Formula  System  Theory  Remark  Result
amorphous indium-zinc oxide (1:5 In:Zn)  O atom (bonded to 1 In and 3 Zn at 1.92 to 2.11 Å), sample 1, generated by quenching, no defect introduced  r2SCAN  such values missed their lab check; a learned potential made the glass  quadrupole coupling C_Q of ¹⁷O -1.95 MHz; field-gradient asymmetry η 0.74
low-density amorphous InGaZnO4 (4.75 g/cm³)  O atom (neighbours Ga at 1.79 Å (which has 4 O), In at 2.09 Å (5 O), In at 2.21 Å (4 O); 2.82 Å from the defect) at an O vacancy (charge 0; the missing O was bonded to 1 In, 1 Ga and 1 Zn; nearest metals In at 1.5 Å, Zn at 1.7 Å, Ga at 2.7 Å, Zn at 2.9 Å and Zn at 3.5 Å)  HSE06 on r2SCAN geometries  such values missed their lab check; a learned potential made the glass; includes a lasting rearrangement of the glass  quadrupole coupling C_Q of ¹⁷O 4.78 MHz; field-gradient asymmetry η 0.55
a-InGaZnO (In:Ga:Zn = 2:1:1)  O atom (bonded to 1 In, 1 Ga and 1 Zn at 1.84 to 2.07 Å), sample 1, generated by quenching, no defect introduced  HSE06 on r2SCAN geometries  such values missed their lab check; a learned potential made the glass  quadrupole coupling C_Q of ¹⁷O 5.15 MHz
amorphous gallium-zinc oxide (1:1 Ga:Zn)  O atom (bonded to 1 Ga and 3 Zn at 1.89 to 2.18 Å), sample 1, generated by quenching, no defect introduced  HSE06 on r2SCAN geometries  such values missed their lab check; a learned potential made the glass  quadrupole coupling C_Q of ¹⁷O 3.73 MHz
a-InGaZnO (In:Ga:Zn = 4:2:3)  O atom (bonded to 4 Zn; 3.37 Å from the defect) at an O vacancy holding one H (charge -1; as H on metal; the missing O was bonded to 1 In, 1 Ga and 1 Zn; nearest metals Zn at 1.8 Å, In at 1.8 Å, In at 2.8 Å, In at 2.9 Å and Ga at 3.1 Å)  LAK on r2SCAN geometries  such values missed their lab check; a learned potential made the glass; metals trap two of the electrons, and in HSE06 such forms are almost never as stable as charge +1  quadrupole coupling C_Q of ¹⁷O -2.95 MHz
a-InGaZnO (In:Ga:Zn = 2:1:2)  O atom (bonded to 3 In and 1 Zn; 2.59 Å from the defect) at an O vacancy holding two H (charge +2; as one H on metal and a hydroxyl; the missing O was bonded to 2 In and 2 Zn; nearest metals In at 2.2 Å, In at 2.6 Å, Zn at 2.7 Å, Zn at 3.0 Å and In at 3.8 Å)  LAK on r2SCAN geometries  such values missed their lab check; a learned potential made the glass; the structure isn't a minimum in HSE06  quadrupole coupling C_Q of ¹⁷O 1.15 MHz
a-InGaZnO (In:Ga:Zn = 3:1:2)  O atom (bonded to 2 In and 1 Zn at 1.92 to 2.10 Å), sample 1, generated by quenching, no defect introduced  r2SCAN  such values missed their lab check; a learned potential made the glass  quadrupole coupling C_Q of ¹⁷O 4.09 MHz; field-gradient asymmetry η 0.34
amorphous In-Ga-Zn oxide (In:Ga:Zn = 5:1:3)  O atom (bonded to 3 In and 1 Zn at 2.07 to 2.34 Å), defect-free, quenched sample 2  r2SCAN with semicore states  such values missed their lab check; a learned potential made the glass  quadrupole coupling C_Q of ¹⁷O 4.03 MHz
amorphous indium-zinc oxide (5:1 In:Zn)  O atom (bonded to 2 In and 2 Zn; 3.03 Å from the defect) at an O vacancy (charge 0; the missing O was bonded to 4 In; nearest metals In at 1.8 Å, In at 2.0 Å, In at 2.8 Å, In at 2.8 Å and In at 3.7 Å)  HSE06 on r2SCAN geometries  such values missed their lab check; a learned potential made the glass; the structure isn't a minimum in HSE06; it may ionize in a larger cell; includes a lasting rearrangement of the glass  quadrupole coupling C_Q of ¹⁷O -1.96 MHz
amorphous In-Ga oxide (In:Ga = 3:1)  O atom (bonded to 3 In; 2.55 Å from the defect) at an O vacancy holding one H (charge -1; as H on metal; the missing O was bonded to 3 In and 1 Ga; nearest metals Ga at 1.3 Å, In at 1.7 Å, In at 2.6 Å, In at 2.6 Å and In at 3.7 Å)  r2SCAN  such values missed their lab check; a learned potential made the glass; metals trap two of the electrons, and in HSE06 such forms are almost never as stable as charge +1  quadrupole coupling C_Q of ¹⁷O 5.87 MHz; field-gradient asymmetry η 0.16
a-InGaZnO (In:Ga:Zn = 1:2:1)  O atom (bonded to 2 Ga and 1 Zn; to 1 In and 2 Zn without the defect; 3.52 Å from the defect) at interstitial H (charge -1; as a hydroxyl; nearest metals Ga at 2.3 Å, In at 2.4 Å, Ga at 2.6 Å, Zn at 2.6 Å and In at 2.6 Å)  r2SCAN  such values missed their lab check; a learned potential made the glass; metals trap two of the electrons, and in HSE06 such forms are almost never as stable as charge +1; includes a lasting rearrangement of the glass  quadrupole coupling C_Q of ¹⁷O 5.26 MHz; field-gradient asymmetry η 0.32
a-InGaZnO (In:Ga:Zn = 2:3:1)  O atom (bonded to 2 Ga and 1 Zn; 2.98 Å from the defect) at interstitial H (charge -1; as H on metal; nearest metals Zn at 1.6 Å, Ga at 2.6 Å, Ga at 2.7 Å, Ga at 3.1 Å and Ga at 3.1 Å)  LAK on r2SCAN geometries  such values missed their lab check; a learned potential made the glass; usually not the lowest form at this charge  quadrupole coupling C_Q of ¹⁷O -3.70 MHz
amorphous gallium-zinc oxide (5:1 Ga:Zn)  O atom (bonded to 3 Ga; 3.91 Å from the defect) at an O vacancy (charge 0; the missing O was bonded to 3 Ga; nearest metals Ga at 1.6 Å, Ga at 1.6 Å, Ga at 2.3 Å, Ga at 3.3 Å and Ga at 3.7 Å)  r2SCAN  such values missed their lab check; a learned potential made the glass  quadrupole coupling C_Q of ¹⁷O 5.38 MHz; field-gradient asymmetry η 0.66
a-InGaZnO (In:Ga:Zn = 10:1:1)  O atom (bonded to 4 In; 2.65 Å from the defect) at an O vacancy holding two H (charge 0; as two H on metals; the missing O was bonded to 4 In; nearest metals In at 2.1 Å, In at 2.2 Å, In at 2.3 Å, In at 2.3 Å and In at 3.4 Å)  r2SCAN  such values missed their lab check; a learned potential made the glass  quadrupole coupling C_Q of ¹⁷O -1.55 MHz; field-gradient asymmetry η 0.73
amorphous In-Ga oxide (In:Ga = 1:5)  O atom (bonded to 4 Ga; 2.31 Å from the defect) at interstitial H (charge -1; as H on metal; nearest metals Ga at 1.7 Å, Ga at 1.8 Å, Ga at 2.3 Å, Ga at 2.8 Å and In at 3.3 Å)  LAK on r2SCAN geometries  such values missed their lab check; a learned potential made the glass; usually not the lowest form at this charge  quadrupole coupling C_Q of ¹⁷O -2.99 MHz
a-InGaZnO (In:Ga:Zn = 4:1:1)  O atom (bonded to 2 In and 1 Ga at 1.90 to 2.09 Å), sample 3, generated by quenching, no defect introduced  r2SCAN  such values missed their lab check; a learned potential made the glass  quadrupole coupling C_Q of ¹⁷O 4.75 MHz; field-gradient asymmetry η 0.55